Calculated properties

Q: What does r²SCAN+rVV10 give for CsGeBr3 (Pmc21)?
A: The net moment is 0.00 μB per atom.

Task: estimate the DFT (r2SCAN) result for PtBe2 (Fm-3m).
Answer: net moment 0.00 μB per atom

Task: estimate the DFT (r2SCAN) result for LiPt2Bi3 (R3m).
Answer: net moment 0.00 μB per atom

Q: What does DFT (r2SCAN) give for CuAuS (Cmme)?
A: The net moment is 0.00 μB per atom.